First-principles data

Al$_6$P$_5$As [P$\bar{4}$m2, no. 115], neutral point defect $\mathrm{As_{P}}$ (site 3 of 3), 48-atom cell, chemical potentials of the pure elements by PET-OMAD-S (machine-learned potential) -> formation energy 0.30 eV
GaAl$_2$PAs$_2$ [P3m1, no. 156], (11$\bar{2}$0) facet, thickness t = 4.0 Å by rev-vdW-DF2 -> ionization energy 5.78 eV
gallium selenide, point defect $\mathrm{Sn_{Ga}}$ in a sheet, substitution level 1/18 by GGA-PBE (remark: doubtful: the moment doesn't fit the electron count, so bands are partly filled on this k-mesh) -> theoretical widest gap near the Fermi level 1.385 eV, theoretical gap between filled and empty levels 0.000 eV
B$_2$CTe [P3m1, no. 156], 2D sheet, 5-layer-thick film by rev-vdW-DF2 (remark: doubtful) -> work function 3.26 eV
orthorhombic molybdenum digermanide, point defect $\mathrm{W_{Mo}}$, W doping level: 25% by PBEsol+SOC -> density of states within about 0.4 eV of the Fermi level 0.143 states/eV per atom
CsRbAgInCl$_6$ [F$\bar{4}$3m, no. 216] by GGA-PBE -> volume 29.8 Å³ per atom
hafnium nitride bromide, neutral point defect $\mathrm{V_{Hf}}$ in a sheet, 24-atom cell, chemical potentials of the pure elements by GGA-PBEsol -> formation energy 12.62 eV
Ag$_3$ClBr$_2$ [P$\bar{3}$m1, no. 164], point defect $\mathrm{Mg_{Ag}}$ (next to 3 Br and 3 Cl), substitution level 1/12 by r²SCAN -> substitution energy -1.47 eV